Simulation summary

RbGe (#142) by r2SCAN => ⟨V_Bader⟩(Rb) 31.3 Å³, ⟨V_Bader⟩(Ge) 38.3 Å³
Nb2O3 (R-3) by r2SCAN => ⟨V_Bader⟩(Nb) 11.8 Å³, ⟨V_Bader⟩(O) 14.1 Å³
Fe4Ba2AsP3 (#38) by r2SCAN => ⟨V_Bader⟩(Ba) 25.8 Å³, ⟨V_Bader⟩(Fe) 12.5 Å³, ⟨V_Bader⟩(As) 25.6 Å³, ⟨V_Bader⟩(P) 23.9 Å³
NpKH2Br8 (#2) by r2SCAN+rVV10 => ⟨V_Bader⟩(K) 23.2 Å³, ⟨V_Bader⟩(Np) 18.3 Å³, ⟨V_Bader⟩(H) 5.2 Å³, ⟨V_Bader⟩(Br) 39.7 Å³